Simulation summary

bare (100)-oriented TiN surface, one impact of a neutral 25 eV Ar atom, incident along the normal, aimed at a point 0.1 Å from the highest Ti atom, on a line that passes 0.10 Å from Ti 0.2 Å below the top and 0.10 Å from N 2.2 Å below the top, slab at 0 K by r2SCAN molecular dynamics (remark: one trajectory, not a mean) -> E_kin of the remaining atoms at the final time step (239 fs) 7.54 eV, final ΔE_pot (t = 239 fs) 7.88 eV, time-integrated power lost through damping to the surrounding solid at the end of the 239 fs trajectory 6.43 eV
free monolayer of h-BN, one impact of a neutral 25 eV Ar atom, incident along the normal, aimed at a point 0.1 Å from the middle of the widest gap between the top atoms, on a line that passes 1.35 Å from N at the top and 1.38 Å from B at the top, slab at 0 K by r2SCAN molecular dynamics (remark: one trajectory, not a mean) -> E_kin of the remaining atoms at the final time step (172 fs) 12.50 eV, final ΔE_pot (t = 172 fs) 9.89 eV, time-integrated power lost through damping to the surrounding solid at the end of the 172 fs trajectory 1.24 eV
W(100) without adsorbates, one impact of a neutral 25 eV He atom, perpendicular impact, aimed 1.45 Å laterally from a surface W atom at the very top and 1.35 Å from a deeper W atom 1.5 Å beneath the top, 0 K slab by r2SCAN molecular dynamics (remark: the total energy wasn't well conserved; one trajectory, not a mean) -> E_kin of the remaining atoms at the final time step (409 fs) 5.80 eV, final ΔE_pot (t = 409 fs) 13.94 eV, time-integrated power lost through damping to the surrounding solid at the end of the 409 fs trajectory 5.81 eV
clean Si(100) surface with the p(2×2) buckled-dimer reconstruction, one impact of a neutral 50 eV Ar atom, incident at 30° from the normal, on a line that passes 0.69 Å from Si at the top and 1.27 Å from Si 1.4 Å below the top, slab at 0 K by r2SCAN molecular dynamics (remark: one trajectory, not a mean) -> E_kin of the remaining atoms at the final time step (697 fs) 10.19 eV, final ΔE_pot (t = 697 fs) 18.59 eV, time-integrated power lost through damping to the surrounding solid at the end of the 697 fs trajectory 20.04 eV